Calculated properties

Within r2SCAN, PtCdAgZn (space group P4mm, No. 99) is found to have an intrinsic resistivity at 300 K of 8.0 uOhm cm. TiTa2Mo5 (space group I4/mmm, No. 139) was studied in PBEsol, where its intrinsic resistivity at 300 K equals 5.7 uOhm cm.